Simulation summary

Formula; Symmetry; Case; Theory; Result
monoclinic HfTa3N6; P21/m, No. 11; neutral V_Ta (site 1 of 3), 40-atom cell; DFT (PBEsol); density of states within about 0.4 eV of the Fermi level 0.175 states/eV per atom
orthorhombic FeCoB2; Amm2, No. 38; -; DFT (PBEsol); "density of states within about 0.4 eV of the Fermi level 0.755 states/eV per atom; spin polarisation near the Fermi level -16.31 %; largest spin moment on one atom 0.800 μB"
orthorhombic Nb4Mn3Fe; Pmmm, No. 47; -; vdW-DF; "density of states within about 0.4 eV of the Fermi level 0.686 states/eV per atom; spin polarisation near the Fermi level 25.95 %; largest spin moment on one atom 1.171 μB"
TaSn3S6Se2; Pm; -; HSE06+D3(BJ); density of states within about 0.4 eV of the Fermi level 0.124 states/eV per atom
orthorhombic ordered Si0.5Ge0.125Sn0.375; Cmm2, No. 35; neutral V_Si (next to 1 Ge, 2 Si and 1 Sn), 32-atom cell; DFT (PBEsol); density of states within about 0.4 eV of the Fermi level 0.237 states/eV per atom
monoclinic Y3GeTe2; C2/m, No. 12; P_Te (site 1 of 3), 1 in 12; HSE06 hybrid DFT; density of states within about 0.4 eV of the Fermi level 0.255 states/eV per atom
Ti2GaN; P63/mmc; Sb substituting for Ti, 1 in 16; r2SCAN+D3(BJ); density of states within about 0.4 eV of the Fermi level 0.432 states/eV per atom
cubic Pd3Te4; Fd-3m, No. 227; S_Te, 12.5% S; r2SCAN+SOC; density of states within about 0.4 eV of the Fermi level 0.535 states/eV per atom
triclinic Hf3ZrO; P1, No. 1; neutral O_i, 30-atom cell; HSE06 hybrid DFT; density of states within about 0.4 eV of the Fermi level 0.389 states/eV per atom
In3GaN2As2; Cmm2; -; TM; density of states within about 0.4 eV of the Fermi level 0.151 states/eV per atom
monoclinic MoPt4; C2/m, No. 12; Ni_Pt, 1 in 24; r2SCAN meta-GGA; density of states within about 0.4 eV of the Fermi level 0.885 states/eV per atom
orthorhombic Ti4MoRh11; Ama2, No. 40; far pair; r2SCAN meta-GGA; "density of states within about 0.4 eV of the Fermi level 0.803 states/eV per atom; interaction energy of the pair (negative for attraction) 0.242 eV"
monoclinic Ca9Mg9Pd16Au2Si18; C2/m, No. 12; far pair; r2SCAN meta-GGA; density of states within about 0.4 eV of the Fermi level 0.389 states/eV per atom
tetragonal tungsten digermanide; I4/mmm, No. 139; Li_Ge, 1 in 18; HSE06 hybrid DFT; density of states within about 0.4 eV of the Fermi level 0.261 states/eV per atom
IrPd7; Fm-3m; Li substituting for Ir, 1 in 4; DFT (PBEsol); density of states within about 0.4 eV of the Fermi level 1.601 states/eV per atom
trigonal In7Sn2; P-31m, No. 162; Pb_Sn, 1 in 6; HSE06 hybrid DFT; density of states within about 0.4 eV of the Fermi level 0.428 states/eV per atom